Compound, Functional, Result
Fm-3m ThN(100) on Pm-3m SrTiO3(100), r²SCAN+rVV10, minimum distance across the interface d_min 2.49 angstrom; interfacial dipole shift -1.25 eV
P63/mmc Hf2S(10-10) on Cm B4C(010), r²SCAN+rVV10, minimum distance across the interface d_min 1.87 angstrom; interfacial dipole shift -0.820 eV
"P-421m BaSe3(100) on F-43m SiC(100), fit 2", r²SCAN+rVV10, minimum distance across the interface d_min 1.93 angstrom
Fm-3m BaSe(100) on Fd-3m Si(111), r²SCAN+rVV10, minimum distance across the interface d_min 2.45 angstrom
Fm-3m Ca(111) on Fm-3m CeO2(111), r²SCAN+rVV10, minimum distance across the interface d_min 2.45 angstrom; interfacial dipole shift -1.19 eV
P42/mnm TaO2(100) on I4/mmm Ba2HfS4(001), r²SCAN+rVV10, minimum distance across the interface d_min 2.40 angstrom; interfacial dipole shift 1.92 eV
P63/mmc Ti2AlN(0001) on P4/nmm AgLaOS(001), r²SCAN+rVV10, minimum distance across the interface d_min 2.37 angstrom; interfacial dipole shift 0.0770 eV
Fm-3m Pt(111) on 4H SiC(11-20), r²SCAN+rVV10, minimum distance across the interface d_min 2.11 angstrom; interfacial dipole shift 0.338 eV